DFT results

GeW2TeSe4 (P3, trigonal) / HSE06 / calculated VBM–CBM gap 1.59 eV
MnGeO4 (Cmmm, orthorhombic) / HSE06 / calculated VBM–CBM gap 2.53 eV
Pt2AuAl intermetallic (P4/mmm, tetragonal), (103) surface plane / r²SCAN / vacuum work function 5.13 eV
Cr4SiB4 (Immm, orthorhombic) / PBEsol / magnetic moment 0.00 μB per atom